DFT results

r2SCAN+rVV10 predicts that bis(ethylcyclopentadienyl)ruthenium adsorbed on a full inhibitor layer of pivalic acid (bound by tBuCOOH + OH* → C5H9O2* + H2O; 2.8 per nm²), less one molecule per cell, on a-SiO2 (4.1 OH/nm²) (supercell area of 1.45 nm²) (remark: not checked against measurements; one patch of a glass that a learned potential made; the slab has a lower form) has an adsorption energy for molecular (undissociated) adsorption, negative if favorable of -0.95 eV.